Computed values

At the harmonic transition-state theory on r2SCAN+rVV10//rev-vdW-DF2 level, the reaction Ru(EtCp)(dmpd)* → Ru(CH3C(CH)CHC(CH2)CH3)(EtCp)* + H* on Ru(0001) precovered with 1.3 dmpd per nm² (1.59 nm² cell, dmpd: 2,4-dimethylpentadienyl) (remark: the same calculation in rev-vdW-DF2 missed its lab check on clean surfaces' barriers; may be too fast, as any rise to the separated fragments isn't counted) shows a log10 k_fwd (s⁻¹) at 200 °C of 8.2, a log10 k_fwd (s⁻¹) at 300 °C of 8.9 and a log10 k_fwd (s⁻¹) at 400 °C of 9.5.

According to harmonic transition-state theory on rev-vdW-DF2, the H-transfer step from adsorbed Mo(CH₂CHCH₂) to the Mo(110) surface, Mo(CH₂CHCH₂)* → Mo(CH₂CHCH)* + H* (remark: this method missed its lab check on barriers) has a log10 k_fwd (s⁻¹) at 200 °C of 5.7, a log10 k_fwd (s⁻¹) at 300 °C of 7.0, a log10 k_fwd (s⁻¹) at 400 °C of 8.0 and a lg(k_rev/s⁻¹) at 300 °C, site-normalised, unit coverages of 4.0.